Sr₂Pd₃MgBi₄ (P4̄m2); mBEEF; energy of formation -0.70 eV/atom
SiTe2 (Pa-3); HISS; calculated band gap 0.00 eV
Ta₄V₂MnFe (P4/mmm); SevenNet-0 (machine-learned potential); shear modulus (Hill average) 47.88 GPa; Young's modulus (Hill average) 134.1 GPa; elastic constant C11 318.3 GPa; elastic constant C12 173.4 GPa; elastic constant C13 177.7 GPa; elastic constant C33 318.8 GPa
HfPtSSe₃ (Cm); LDA (remark: doubtful: it includes the strain energy of another functional's geometry); energy of formation -0.88 eV/atom